Calculated properties

formula	system	theory	remark	log10[uptake rate on W(110) / uptake rate on SiO<sub>2</sub>] at 150 °C	log10[uptake rate on W(110) / uptake rate on SiO<sub>2</sub>] at 250 °C	log10[uptake rate on W(110) / uptake rate on SiO<sub>2</sub>] at 350 °C
clean W(110) surface versus an a-SiO<sub>2</sub> surface with 4.1 OH groups per nm²	initial uptake of bis(cyclopentadienyl)dimethylhafnium after the inhibitor aniline (100 Pa; a full layer wherever it stays), precursor pressure at the surface 10 Pa	transition-state theory on optB88-vdW//r2SCAN+rVV10 (no better than guessing on published processes)	r2SCAN+rVV10 missed its lab check on sticking probabilities; first steps on ideal surfaces, not a film's selectivity; one patch of a glass that a learned potential made; the slab has a lower form; this approach missed its lab check on selectivity; uptake on W(110) is rough	-4.5	-5.2	-5.6